r²SCAN run on glassy 35ZrO2–65TeO2 (mol%) (remark: a learned potential made the glass) finished: static dielectric constant = 18.4